SrLaO4 (space group C2/m), C2/m order with 64% unlike pairs; r²SCAN; cell volume per atom 16 Å³/atom
inverse Heusler Fe2CoGe, ε_biax = +2% in the (110) plane, all other strains zero; PBEsol+DMFT; maximum long-time d-shell magnetic moment in the paramagnetic phase 2.491 μ_B; largest instantaneous d-shell moment m_inst 2.709 μ_B
Pd2AgSn (space group P4/mmm), on the lattice of Pd2CuSn; HSEsol; elastic modulus C13 214.7 GPa; elastic modulus C33 288.0 GPa; elastic modulus C44 93.52 GPa; Poisson's ratio (Voigt–Reuss–Hill average) 0.372; longitudinal sound speed in the polycrystalline material 5.158 km/s; aggregate shear-wave velocity VS 2.329 km/s
Nb2CN (space group No. 164), biaxially strained by +0.75% in the (10-10) plane; PET-OMat-S (machine-learned potential); energy difference ΔE with respect to the unstrained lattice 2.118 meV per atom; average in-plane stress (tensile positive) 4.121 GPa
SrLi2Ag (space group No. 63); r²SCAN (remark: doubtful); electronic density of states near the Fermi level (within about 0.2 eV) 0.445 states/eV per atom
Mg2OsGa3 (space group No. 166); GGA-PBEsol; formation enthalpy -0.2 eV per atom
In4Al3Sb7 (space group No. 160), ε_biax = +3% in the (0001) plane, all other strains zero; HSE; computed Eg (direct) 0.510 eV; energy difference ΔE with respect to the unstrained lattice 20.49 meV per atom; average in-plane stress (tensile positive) 3.146 GPa
BaSeI (space group No. 71); GGA-PBEsol; computed Eg (direct) 2.037 eV